DFT results

IrPdAl4 (C2/m, #12) by DFT-r2SCAN -> reflectance at 450 nm 46 %, reflectance at 550 nm 48 %, reflectance at 633 nm 48 %, reflectance at 650 nm 48 %
Ta4MoCr (P4/mmm, #123) by DFT-r2SCAN -> plasma frequency ωp 5.86 eV, Fermi velocity vF (rms) 5.20 ×10⁵ m/s, resistivity–mean free path product (ρλ) 7.91 ×10⁻¹⁶ Ω m², minimum plasma energy ħω_p 3.30 eV, max. plasma freq. 6.79 eV, ρ × λ (best axis) 5.85 ×10⁻¹⁶ Ω m²